Computed values

[DFT (PBEsol)] NiCuAl3 [P3m1, no. 156]: calculated band gap Eg = 0.00 eV